{"formula": "RuO₂(100)(O-terminated)/Hf₀.₅Zr₀.₅O₂(001)/RuO₂(100)(O-terminated) supercell in short circuit, with Hf₀.₅Zr₀.₅O₂ in the monoclinic P21/c phase", "case": "8 cation planes thick, ordered alloy, clamped to the polar phase's lattice, twofold axis a along the polar phase's long axis, rutile RuO2 strained to fit the film, abrupt single-domain model, at the wider of its two interfaces", "xc": "r2SCAN+rVV10", "remark": "not checked against measurements; the film reconstructed here", "interfacial O–Ru contact density (O in the film, Ru in the electrode) [per nm²]": 6.3, "closest O(film)···Ru(electrode) contact [Å]": 1.89, "mean separation of film O and electrode Ru atoms in contact across the interface [Å]": 1.99, "interfacial Zr–O contact density (Zr in the film, O in the electrode) [per nm²]": 5.0, "closest Zr(film)···O(electrode) contact [Å]": 2.09, "mean separation of film Zr and electrode O atoms in contact across the interface [Å]": 2.37}